Nb-W-Rh-Ni compound NbWRh2Ni4 (Cmmm, no. 65) by RPA@r2SCAN → enthalpy of mixing ΔH_mix from the P4/mmm end members WRhNi2 and NbRhNi2 6.867 meV per atom